Simulation summary

| formula | symmetry | system | functional | calculated E_g^dir [eV] |
|---|---|---|---|---|
| OsRuAs4 | P2/m | -1.5% uniaxial strain along [001] | PBE | 0.793 |